We ran HSE06-D3(BJ)//r²SCAN+rVV10 on a neutral Si atom on Ge's site in clean Ge(001)-2x1 (lateral cell area of 1.28 nm²) (remark: r2SCAN+rVV10 missed its lab check) and found that its segregation energy from layer 9 to layer 6, negative if favorable is 0.00 eV.